Calculations on zirconium-site copper (Cu<sub>Zr</sub>) in monoclinic ZrO<sub>2</sub> in P2<sub>1</sub>/c (spin magnetic moments of 0 and 1 μB in charge states -1 and -2, respectively) with DD-r²SCAN (remark: the spin is unsure; such values missed their lab check) yield a luminescence band width at 0 K for capture of an electron by the defect with charge -1 of 0.60 eV.

Calculations on gaseous SnCl4(NH3) (name: amminetetrachlorotin) with binary-encounter-Bethe (BEB) theory on Hartree-Fock orbitals with an ωB97M-V threshold (remark: this method missed its lab check) yield a maximum of the total ionization cross section σ<sub>ion</sub>(E) for electron collisions of 18.3 Å².

Calculations on the transition state of the gas-phase protolysis WO2Cl2 + HN(CH3)2 → WO2(N(CH3)2)Cl + HCl (singlet pathway) with ωB97X-D3(BJ) yield a magnitude of the imaginary vibrational frequency of 373 cm^-1 and a Hirshfeld partial charge summed over the first reactant's atoms of -0.20 e.

With collision-limit rate theory on r²SCAN-D4//ωB97X-D3(BJ), we obtain for the gas-phase ligand exchange Zn(C2H5)2 + Al(N(CH3)2)3 → Zn(N(CH3)2)(C2H5) + Al(N(CH3)2)2(C2H5) (remark: not checked against measurements; no saddle was found, and the real rate may be far lower; the pair may be trapped as a complex) a log10 of an upper bound on the high-pressure-limit rate coefficient in cm³ molecule⁻¹ s⁻¹ at 100 °C of -14.9, a log10 of an upper bound on the high-pressure-limit rate coefficient in cm³ molecule⁻¹ s⁻¹ at 200 °C of -13.5, a log10 of an upper bound on the high-pressure-limit rate coefficient in cm³ molecule⁻¹ s⁻¹ at 300 °C of -12.5 and a log10 of an upper bound on the high-pressure-limit rate coefficient in cm³ molecule⁻¹ s⁻¹ at 400 °C of -11.9.

With binary-encounter-Bethe (BEB) theory on Hartree-Fock orbitals with an ωB97M-V threshold, we obtain for gaseous WF6(thf) (name: hexafluoro(tetrahydrofuran)tungsten) (remark: not checked against measurements) a maximum of the total ionization cross section σ<sub>ion</sub>(E) for electron collisions of 18.8 Å² and an electron energy at the ionization cross section maximum of 106 eV.

Calculations on sulfur-site germanium (Ge<sub>S</sub>) in stibnite Sb<sub>2</sub>S<sub>3</sub> in Pnma (4c Wyckoff site, 3 Sb neighbors, mean distance 2.75 Å) with r²SCAN+rVV10 yield a shortest Ge–Sb separation, defect charge -2 of 2.69 angstrom and a displacement of Ge from the lattice site in charge state -2 of 0.25 angstrom.

Calculations on Al on C's site next to a vacancy of C in C in Fd-3m (charge -1, spin 1, about D3d symmetry, nucleus: C with 4 C at 1.51 to 1.55 Å, 1.51 Å from the atom with the most spin, mean of 12 alike) with HSE06 yield a principal ¹³C hyperfine coupling constant of smallest magnitude of -1.59 MHz, a ¹³C hyperfine tensor eigenvalue with the second-largest absolute value of -3.70 MHz, a largest-magnitude principal value of the ¹³C hyperfine tensor of -4.55 MHz and a core-polarization contribution to the ¹³C isotropic hyperfine coupling constant of -0.43 MHz.

With r²SCAN+rVV10, we obtain for a vacuum-separated HfO<sub>2</sub> (101) slab containing 8 cation planes and constructed from the non-centrosymmetric orthorhombic structure (space group Pca2_1) (polar axis along c, under -1.5% biaxial strain, clean surfaces) (remark: not checked against measurements; it may have no barrier to the lower form; only metastable; the k-mesh can miss a band edge) an ionization potential of the positively poled surface of 3.94 eV, an ionization energy (IE) at the face with negative polarization charge of 6.81 eV, an electron affinity (EA) on the face with positive polarisation charge of 1.64 eV, an electron affinity (negative polarization face) of 4.51 eV and a calculated band-gap energy (counting any surface states) of 2.3 eV.

With r2SCAN, we obtain for F on O's site next to La on Al's site in α-Al2O3 in R-3c (in its lowest form at each charge) (remark: its two charges lie on unlike sites or axes; not checked against measurements) a (+1/-1) thermodynamic transition level above the valence band edge of 6.17 eV, a pressure coefficient of ε(+1/-1) − E<sub>V</sub> of 8 meV/GPa and a pressure coefficient of the (+1/-1) transition level relative to the conduction band, as depth below the CBM of 42 meV/GPa.

With HSE06 (partly with r²SCAN force constants) + T-matrix and Boltzmann transport, we obtain for gallium-site niobium (Nb<sub>Ga</sub>) in zinc-blende GaAs in F-43m (q = +1, 1 unpaired spin, defect density 1e20 cm⁻³, without phonon-carrier scattering) (remark: the same calculation in r2SCAN missed its lab check on dopants that give free carriers; the defect's scattering is probably a little low; leaves out scattering by the defect's spin or reorientation; from a small supercell, whose images affect the defect strongly) a phonon thermal conductivity at 300 K with mean free paths limited to 20 nm by boundary scattering of 5.63 W/m·K, a phonon thermal conductivity at 300 K with mean free paths limited to 100 nm by boundary scattering of 11.1 W/m·K and a phonon thermal conductivity at 300 K with mean free paths limited to 1000 nm by boundary scattering of 19.2 W/m·K.

Calculations on a Si vacancy near the interface of nitridated SiO<sub>2</sub> with the polar faces of 4H-SiC (1.3 Å into the 4H-SiC from interface 2, the C face, (000-1), of 4H-SiC against nitrided SiO2, at a site bonded to 2 C + 2 N) with HSE06 (remark: one site in one model; the defect moves or rebonds away from this site; includes a wider rearrangement of the stack; not converged with the cell's size; this method missed its lab check) yield a Fermi level above the 4H-SiC VBM at which charge states +2 and 0 have equal formation energy of 1.59 eV, an ε(+2/0) relative to the conduction band minimum of 4H-SiC, measured downward of 1.55 eV, an E<sub>t</sub> − E<sub>v</sub> (+2/0), a-SiO<sub>2</sub> of 3.87 eV and a (+2/0) charge transition level below the CBM of amorphous SiO<sub>2</sub> of 3.60 eV.

With DD-PBE0 on HSE06 geometries, we obtain for silicon-site vanadium paired with carbon-site chlorine in 4H-SiC (4H polytype, charge +1, spin 3/2, on the quasi-cubic site of C and the quasi-cubic site of Si, about Cs symmetry, nucleus: Si with 3 C at 1.83 to 1.84 Å, 1 Cl at 2.55 Å and 2 Si at 2.61 to 2.63 Å, 4.05 Å from the atom with the most spin) (remark: the isotropic part lacks core polarization) a Fermi-contact hyperfine coupling a for silicon-29 of -37.8 MHz and a ²⁹Si dipolar hyperfine coupling T (A∥ = a<sub>iso</sub> + 2T) of -16.6 MHz.

With HSE06 on r²SCAN geometries, we obtain for an O atom (of a hydroxyl; neighbours Ga at 2.01 Å (which has 5 O), In at 2.13 Å (5 O), In at 2.44 Å (6 O); H at 0.982 Å; 0.98 Å from the defect) at interstitial H (charge -1; as a hydroxyl; nearest metals Ga at 2.3 Å, Ga at 2.5 Å, In at 2.6 Å, Ga at 2.6 Å and In at 2.9 Å) in amorphous indium gallium oxide with an atomic In:Ga ratio of 1:1 (remark: such values missed their lab check; a learned potential made the glass; metals trap two of the electrons, and in HSE06 such forms are almost never as stable as charge +1; includes a lasting rearrangement of the glass) a ¹⁷O quadrupole coupling constant (C_Q) of -5.67 MHz and a quadrupolar asymmetry of 0.58.

With r²SCAN on HSE06 geometries, we obtain for a sulfur–lithium defect pair (S<sub>N</sub>–Li<sub>Ga</sub>) in hexagonal GaN (charge 0, spin 1/2, about Cs symmetry, nucleus: Ga with 4 N at 1.94 to 1.96 Å, 3.51 Å from the atom with the most spin, mean of 2 alike) a nuclear quadrupole coupling constant (NQCC) of gallium-69 of 3.78 MHz and a Voronoi spin population of the atom of -0.001 electrons.

With r²SCAN+rVV10, we obtain for the reaction Si-O + HBr → Si-Br + H-O of one molecule with one Si-O bond in a-SiOCN containing 11 at.% H (Si<sub>40</sub>O<sub>40</sub>N<sub>18</sub>C<sub>10</sub>H<sub>14</sub> cell) (breaking one 1.63 Å bond, chosen for its low saddle-point energy, between an attacked Si with 4 O ligands and a leaving O linking 2 Si at an angle of 156°) (remark: this method missed its lab check on reaction energies; the glass is a bond-switching model) a reaction energy relative to the gas-phase molecule and the pristine glass (negative = exothermic) of 0.03 eV.

Calculations on the gas-phase dissociative ionization e⁻ + SiBr(NMe2)2 → SiBr(NMe2) + NMe2⁺ (rearranged) + 2 e⁻ with PBE0-D3(BJ)//ωB97X-D3(BJ) (remark: not checked against measurements) yield a minimum energy thermochemically required for the reaction at 0 K of 7.88 eV.

With BEEF-vdW on rescaled rev-vdW-DF2 geometries, we obtain for the Mo(111) slab with a single Ag-for-Mo substitution at 2.5 Å depth (remark: the same calculation in rev-vdW-DF2 missed its lab check on pure metals) a substitution energy of Ag for Mo relative to bulk Ag and bulk Mo of 2.39 eV and a segregation energy relative to the equivalent site 5.2 Å below the surface (negative if this site is favored) of 0.07 eV.

Calculations on a rock-salt SrO supercell with 4 of its 16 Sr atoms replaced by Ba (P1, one SQS, σ<sub>ij</sub> = 0) with r²SCAN+rVV10 (remark: not checked against measurements) yield a calculated band-gap energy of 2.9 eV.

With HSE06 on r²SCAN geometries, we obtain for an ordered alloy with germanium at a site fraction x = 1/8 on the indium sublattice of InP in F-43m (neutral In<sub>7</sub>GeP<sub>8</sub> supercell, space group F-43m, uniaxial tension along [111], all other stress components relaxed) (remark: not checked against measurements; earlier instabilities weren't tested) an ideal tensile strength (ITS) estimate at the critical strain from r2SCAN of 11.8 GPa.

With PBEsol, we obtain for Ru in P63/mmc (in biaxial tension in (11-20), equal strains in the plane, free along its normal) (remark: past the first instability in r2SCAN) an average biaxial true stress at 8% equibiaxial strain of 40.7 GPa, an average biaxial true stress at 10% equibiaxial strain of 45.5 GPa, an average biaxial true stress at 12% equibiaxial strain of 48.5 GPa, an average biaxial true stress at 14% equibiaxial strain of 49.6 GPa, an average biaxial true stress at 15% equibiaxial strain of 49.4 GPa and an average biaxial true stress at 16% equibiaxial strain of 46.0 GPa.

Calculations on an In atom (bonded to 6 O; 3.39 Å from the defect) at an O vacancy with one H 2.1 Å away (charge -1; as H on metal; the missing O was bonded to 2 Ga and 1 Zn; the metals nearest to the vacant site are Ga at 1.4 Å, Ga at 1.4 Å, Zn at 1.9 Å, Ga at 3.8 Å and In at 3.8 Å) in reduced-density amorphous InGaZnO<sub>4</sub> (ρ = 5.24 g cm⁻³) with r2SCAN (remark: such values missed their lab check, which had only other elements; a learned potential made the glass; metals trap two of the electrons, and in HSE06 such forms are almost never as stable as charge +1) yield a nuclear quadrupole interaction constant C_Q(¹¹⁵In) of -128 MHz and a quadrupolar asymmetry of 0.87.

With HSE06 at r²SCAN's lattice, we obtain for an oxygen–aluminum defect pair (O<sub>i</sub>–Al<sub>Y</sub>) in C-type Y<sub>2</sub>O<sub>3</sub> (charge +2, C1 symmetry, local vibrational mode: the highest of 3) (remark: its lab check passed, but had no case like this) a vibrational frequency in the harmonic approximation of 1001 cm^-1.

Calculations on a Ga atom (bonded to 4 O; 3.08 Å from the defect) at an O vacancy with one H 2.0 Å away (charge -1; as H on metal; the missing O was bonded to 1 In and 2 Ga; the metals nearest to the vacant site are Ga at 1.5 Å, In at 1.6 Å, Ga at 2.3 Å, Ga at 3.3 Å and Zn at 3.6 Å) in amorphous multicomponent oxide with In, Ga and Zn cations in a mole ratio of 1:4:1 with r2SCAN (remark: such values missed their lab check; a learned potential made the glass; metals trap two of the electrons, and in HSE06 such forms are almost never as stable as charge +1) yield a NQCC C_Q for Ga-71 of 19.9 MHz and a quadrupolar asymmetry of 0.39.

Calculations on the reaction MoCl4* → MoCl3* + Cl* on Si-terminated tetragonal MoSi2(112) precovered with 5.6 I per nm² (1.24 nm² cell) with rev-vdW-DF2 (remark: this method missed its lab check on clean surfaces' barriers; the barrier may be too high, as the path starts above the reactants' lowest state; the saddle has no imaginary mode on a rigid slab; the surface itself rearranges; the layer rearranges into a higher form than its reference, and a lower one may exist; the search may have missed a lower arrangement of the layer) yield a transition-state energy referenced to the vapour-phase reactant of -0.02 eV and a change in transition-state energy from the clean surface, with both energies relative to the gas of 2.63 eV.